DFT results

r2SCAN+rVV10 gives polar orthorhombic (Pca21) ZrO2 with Tb on 18.8% of the cation sites and compensating vacancies on 4.69% of the O sites (stress-free, one quasi-random Zr26Tb6O61 cell) (remark: the polar phase is strongly distorted; a more distorted form of the stress-free polar phase is lower) a mean Born effective charge of Tb of 3.98 e, a mean Born effective charge of Zr of 5.30 e and a mean Born effective charge of O of -2.65 e.